Computed values

We ran r2SCAN on Lu<sub>2</sub>ScNbO<sub>7</sub> in Cm, #8 (in the Lu<sub>2</sub>AlNbO<sub>7</sub> lattice) (remark: doubtful: two programs disagree under PBEsol) and found that its conduction-band effective mass is 2.87 m_e.